[DFT-r2SCAN] interstitial oxygen segregated at the PtSi(110)/Si0.5Ge0.5(111) interface, 2D concentration of 1.25×10¹⁴ atoms per cm² (remark: another sort of site lies lower; the Fermi level reaches a band edge; an idealized interface; this method failed its lab check): n-SBH shift relative to the undoped interface = -0.02 eV